Simulation summary

| crystal | symmetry | system | theory | remark | result |
|---|---|---|---|---|---|
| Mo4IrPt3 | Pmm2 | -0.75% biaxial strain in the (001) plane | DFT-LDA | doubtful | strain-induced change in total energy 3.516 meV per atom |
| TiNbCo4Al2 | P-4m2 | +1% biaxial strain in the (001) plane | PET-OMat-S (machine-learned potential) | - | strain-induced change in total energy 2.342 meV per atom; ⟨σ∥⟩ (tension positive) 2.845 GPa |